clean Mo(110), surface Mo atom (bonded to 10 Mo, and to N of the adsorbate; 0.1 Å above the adsorbate-free surface's top heavy atom; one of 2 alike) beside intact adsorbed 1,2,4-triazole, coverage 0.89 per nm² by RPBE ΔSCF on r2SCAN+rVV10 geometries (remark: its lab check passed, but had no case like this) => core-level Mo 3d5/2 binding energy (from the Fermi level, calibrated to one measured line) 227.80 eV, core-level Mo 3d5/2 binding-energy shift (relative to the substrate's own line) -0.09 eV